Calculated properties

Q: What does r2SCAN+rVV10 give for a surface Cu atom (bonded to H and 7 Cu; level with the adsorbate-free surface's top heavy atom; one of 2 alike) beside the adsorbed product of the step H2O → OH* + H* (H2O dissociates at a bond to H) on clean Cu(110) (surface concentration Γ = 0.93 nm⁻²) (remark: the product may have lower forms)?
A: The Cu-H bond distance is 1.64 angstrom, the minimum Cu–Cu bond length is 2.46 angstrom and the longest Cu–Cu bond length is 2.54 angstrom.